- SrAuVTe3 (No. 11): r2SCAN+rVV10 abs(CQ) for Au 118 MHz, frequency of the uppermost Au NQR line 62.8 MHz
- A-site-ordered perovskite HoCu3Fe4O12 (No. 204), for T = 300 K: r2SCAN+U phonon frequency below which 50% of the heat is carried for a grain size of 100 nm 147 cm-1, phonon frequency below which 90% of the heat is carried for a grain size of 100 nm 514 cm-1
- La4Ir2Br (R-3m): r2SCAN+rVV10 Ir-site Vzz -10.8 ×10²¹ V/m², EFG asymmetry (Ir) 0.00, abs(CQ) for Ir 212 MHz, frequency of the uppermost Ir NQR line 106 MHz
- Mg3Ir2Ga9 (Immm): r²SCAN Ir-site Vzz 5.09 ×10²¹ V/m², EFG asymmetry (Ir) 0.72, abs(CQ) for Ir 100 MHz, frequency of the uppermost Ir NQR line 54.4 MHz
- ZnTa2O6 (P42/mnm), W on Ta's site: DD-RSH-CAM transition level ε(-2/-3) measured down from the CBM 0.42 eV
- Y2Co3Ga5 (No. 72): r2SCAN+SOC orbital moment per Y atom (M ∥ c) 0.003 μ_B, orbital moment μL of Y for spins parallel to the a axis -0.004 μ_B
- LiMnPO4 (No. 63): r2SCAN+SOC magnetic anisotropy ΔE 0.020 meV per magnetic atom
- MgMnP2O7 (No. 5): r2SCAN+U square root of the a-axis mean-square displacement of P at 298 K 0.063 Å, rms displacement of P along the b axis at 298 K 0.068 Å, rms displacement of P along c at 298 K 0.062 Å, square root of the a-axis mean-square displacement of O at 298 K 0.093 Å, rms displacement of O along the b axis at 298 K 0.092 Å, rms displacement of O along c at 298 K 0.092 Å
- YInF6 (No. 225), hydrogen interstitial (H(i)), in the growth limit that most favours this defect: r2SCAN with HSE06 band edges ΔHf (EF = E_VBM + Eg/2) 0.73 eV
- CsNaTcF6 (No. 163): r2SCAN+SOC orbital moment per Tc atom (M ∥ c) -0.053 μ_B, orbital moment per F atom (M ∥ c) 0.003 μ_B, m_orb(Tc) for M ∥ [1 −1 0] -0.052 μ_B, m_orb(F) for M ∥ [1 −1 0] 0.003 μ_B
- Sc2MnPd9 (P4/mmm): r2SCAN+SOC orbital moment per Sc atom (M ∥ c) 0.003 μ_B, orbital moment per Mn atom (M ∥ c) 0.013 μ_B, orbital moment μL of Sc for spins parallel to the a axis 0.002 μ_B, orbital moment μL of Mn for spins parallel to the a axis 0.013 μ_B
- rhombohedral Sb2Se3, n-type carriers: r2SCAN+SOC (remark: The undoped crystal's own electrons and holes change the coefficient by 10 μV/K or more up to 10¹⁸ per cm³ at 300 K, up to 10¹⁹ at 600 K and up to 10¹⁹ at 900 K, and the second set's often at heavier doping and lower temperature too. Those values, of which some even have their sign reversed, hang on the gap, and on giving electrons and holes the same relaxation time. r2SCAN usually makes a gap too narrow. HSE06 gives these bands a gap of 0.19 eV) S at carrier concentration 1e+18 cm⁻³ and T = 600 K -41 μV K⁻¹